Calculated properties

crystal, symmetry, system, method, electron affinity (EA) [eV]
orthorhombic BeGeN2, Pna21, "(1 0 0) surface, BeGeN2 termination above BeGeN2, from the bulk band edges", r2SCAN, 2.06